Computed values

ScHf2Cu3 (space group P4/mmm) | r2SCAN | calculated electronic band gap 0.00 eV
InSb3STe2Se3 (space group Cm) | HISS+SOC | calculated electronic band gap 0.70 eV
LuCo2Ge2 (space group I4/mmm), uniaxial [001] strain of -1.5% | HSE06 | min. optical phonon freq. at Γ (imag. as negative) 112.4 cm^-1
Ca2AsPS6 (space group R3), biaxially strained by +1% in the (0001) plane | r2SCAN+D3(BJ) | min. optical phonon freq. at Γ (imag. as negative) 40.94 cm^-1